Simulation summary

Compound  Theory  Remark  n-type Schottky barrier [eV]  p-type Schottky barrier [eV]
rutile-type RuO$_2$(110)/β-Li$_3$Sb(110) Schottky contact  r²SCAN+rVV10 with HSE06 band edges  this method failed a lab check: a barrier's change between two metals on one substrate  1.08  -0.05